Calculated properties

crystal	case	functional	remark	¹⁷O quadrupolar coupling constant C_Q [MHz]
amorphous In-Ga-Zn oxide (In:Ga:Zn = 10:1:1)	O atom (bonded to 2 In and 1 Ga at 1.83 to 2.30 Å), defect-free, quenched sample 3	r²SCAN with semicore states	such values missed their lab check; a learned potential made the glass	4.52